Calculated properties

CHOH adsorbate on Al-terminated γ-TiAl (110) / RPBE//rev-vdW-DF2 (remark: the same calculation in rev-vdW-DF2 missed its lab check; some starts fell apart, so it may be short-lived) / formation energy (gas-phase references: CH4, H2O, H2): 2.31 eV
monoclinic P21/c HfO2 with 6.25% La substitution on the cation sublattice and, on the O sublattice, 1.56% charge-compensating plus 3.12% uncompensated vacancies, fully relaxed, single Hf30La2O61 SQS / r²SCAN (remark: not checked against measurements) / mean static relative permittivity at constant strain: 19.0 / mean electronic dielectric constant: 5.04 / smallest principal static relative permittivity, strain-clamped: 15.7 / intermediate principal static dielectric constant at constant strain: 19.6 / largest principal static εr at constant strain: 21.6